First-principles data

tetragonal P42/nmc HfO2, on a (011) polar-phase template at 0% epitaxial strain, each phase in its own minimum-energy orientation by DFT (PBEsol) (remark: the same calculation in r2SCAN+rVV10 missed its lab check) → energy relative to the polar Pca21 film 79.6 meV per formula unit